Computed values

Crystal & Symmetry & System & Theory & Remark & Result \\
\hline
ordered Cd$_{0.5}$Hg$_{0.5}$S & Pmc2$_1$ & Sb$_{S}$ defect (site 2 of 2), sublattice concentration 1/16 & r2SCAN & - & calculated largest E$_g$ near the Fermi energy 0.389 eV; calculated HOMO-LUMO energy gap ΔE$_{HL}$ 0.000 eV \\
TaW$_2$MoP$_4$ (11$\bar{2}$0) & P$\bar{6}$m2 & t$_{film}$ = 8.1 Å & HISS & doubtful: it includes the strain energy of another functional's geometry & E$_{surf}$ 2.89 J m-2 \\
Sc2CuGa3 & P3m1 & (11-20) surface, 10.5 Å film & PBEsol & - & E$_{surf}$ 1.64 J m-2 \\
Pt3Al2 & P63/mmc & (0001) surface, 6.5 Å film & PBEsol & doubtful & electronic DOS in a window of about ±0.2 eV centered on the Fermi energy 0.361 states/eV per atom \\
K$_3$LaBr$_6$ (11$\bar{2}$0) & R$\bar{3}$ & t$_{film}$ = 8.2 Å & PBEsol & - & IP 6.06 eV \\
TiMo3Ga2C2 & P3m1 & (11-20) surface, 4.5 Å film & r2SCAN & - & mean distance to the closest neighbouring atom 2.190 angstrom; film thickness measured between the outermost atomic centers 3.347 angstrom; shortest interatomic contact 1.977 angstrom \\
IrCuZnGa (100) & I$\bar{4}$m2 & t$_{film}$ = 5.7 Å & r2SCAN & - & calculated energy gap 0.00 eV \\
Ca$_4$FeO$_5$ (100) & I4/m & t$_{film}$ = 14.7 Å & MACE-MPA-0 (machine-learned potential) & - & E$_{surf}$ 0.95 J m-2 \\
B11 TiAg (101) & - & t$_{film}$ = 8.1 Å & r2SCAN & - & E$_{surf}$ 1.82 J m-2 \\
TiPd$_2$Zn$_3$ & P4mm & V$_{Ti}^{×}$ defect, 24-atom supercell & HSE12s & - & electronic DOS in a window of about ±0.4 eV centered on the Fermi energy 0.335 states/eV per atom; DOS spin polarization near E$_F$ 2.41 %; net spin magnetisation per cell 3.483 μB; largest local spin magnetic moment μ$_{spin}$ 0.911 μB \\
Ti$_3$Ru$_4$Al & - & film with its surfaces parallel to the (100) planes, approx. thickness: 9 Å, orientation: {110} (parent cubic basis), substitution: Ag for outermost Al & PBEsol & - & mean distance to the closest neighbouring atom 2.540 angstrom; vertical distance between the top and bottom atoms 7.197 angstrom; separation between a replacement atom and the closest atom in the rest of the thin film 2.691 angstrom \\
SrTaNiAs$_2$ & F222 & - & HSE06 & - & second-order elastic constant C$_{33}$ 102.1 GPa; second-order elastic constant C$_{44}$ 19.01 GPa; ν$_{VRH}$ 0.340; longitudinal wave speed c$_L$ in a polycrystal 3.862 km s⁻¹; shear sound speed (polycrystalline) 1.902 km s⁻¹; elastic-constant Debye temperature T$_D$ 231.6 K \\